r²SCAN0 run on rhombohedral ordered CdS₀.₂₅Se₀.₂₅Te₀.₅ (No. 160), neutral S-on-Se antisite (S_Se), 32-atom cell finished: calculated widest band gap in the vicinity of the Fermi level = 1.760 eV, calculated E_LUMO − E_HOMO = 1.760 eV
HSE06@PBE run on rhombohedral ordered Mg₀.₅Cd₀.₅Se (No. 166) finished: calculated E_g (direct) = 1.622 eV
DFT-HSE06 run on Al2S3 (R-3c), (10-10) surface, 7.0 Å film finished: ionization energy = 6.94 eV
DFT-PBEsol run on SnGe (I-4m2) finished: formation energy = 0.06 eV per atom